- CaGe2O3 in Pnma: HSE06, on the structure from r2SCAN+rVV10, of the electrons alone, at long wavelengths HSE06 birefringence 0.033, HSE06 refractive index 2.087
- CdGeO3 ilmenite in R-3: PBEsol, with the gap widened to HSE06's ion-clamped dielectric constant (Eg increased to the HSE06 value) 4.2, static dielectric constant ε0 with a scissor correction to the HSE06 gap 14.2
- orthorhombic MnInSiO5 in No. 58: r2SCAN+U ρ_calc 4.25 g/cm^3, formation energy ΔEcp relative to the most competing phases 48 meV per atom
- orthorhombic Ag2SnSe2S in No. 36: HSE06+D3 computed minimum vertical gap between the valence and conduction bands 0.98 eV, ρ_calc 5.71 g/cm^3, formation energy ΔEcp relative to the most competing phases 49 meV per atom
- monoclinic Fe8Co2Ga(001) surface in No. 12: DFT-r2SCAN E_vac − EF 4.0 eV
- ZnInAsS in R3m: Boltzmann equation in r2SCAN ratio of coherence conductivity κc to total lattice thermal conductivity κL at 300 K (BTE with the r2SCAN functional) 1.38 %, max/min LTC anisotropy at 300 K (DFT-r2SCAN + BTE) 1.06, lowest directional κL at 300 K (r2SCAN, phonon BTE) 7.17 W/mK, ⟨Γ/ω⟩ (phonon BTE, r2SCAN, 300 K) 3.66 %, directionally averaged lattice thermal conductivity κL at 300 K from the r2SCAN phonon BTE 7.32 W/mK
- triclinic BGGS (BaGa2GeS6) in No. 1: r2SCAN+rVV10 bulk modulus K 40 GPa
- monoclinic AlCrW2O8 in No. 13: Boltzmann equation in r2SCAN+U (remark: without scattering by spins) r2SCAN+U Boltzmann-transport phonon thermal conductivity anisotropy factor (highest/lowest direction) at T = 300 K 1.24, lattice thermal conductivity along the least conductive direction at 300 K (BTE, r2SCAN+U) 8.94 W/mK, isotropically averaged lattice contribution to the thermal conductivity at 300 K (DFT+U, r2SCAN functional) 9.71 W/mK
- trigonal PbMn2Cl6 in No. 162: r2SCAN+U+rVV10 G 14 GPa, elastic modulus (E) 38 GPa
- trigonal ordered Sn0.75Ge0.25O2 in No. 154: DFT-HSE06 computed band gap Eg 3.8 eV
- Sr5Cr2N7 in P-1: DFT-r2SCAN static εr 15
- CdSnO3 in Pnma: Boltzmann equation in r2SCAN ratio of coherence conductivity κc to total lattice thermal conductivity κL at 300 K (BTE with the r2SCAN functional) 12.33 %, max/min LTC anisotropy at 300 K (DFT-r2SCAN + BTE) 1.15, lowest directional κL at 300 K (r2SCAN, phonon BTE) 3.83 W/mK, ⟨Γ/ω⟩ (phonon BTE, r2SCAN, 300 K) 3.24 %, average lattice thermal conductivity at 300 K (r2SCAN) 4.06 W/mK